Calculated properties

Ni3S2 in R32 by B3LYP → ΔEf -0.3 eV/atom; vs observed: formation enthalpy -216 kJ/mol (298 K)
CrP4 in C2/c by vdW-DF3-opt2 → ΔEf -0.3 eV/atom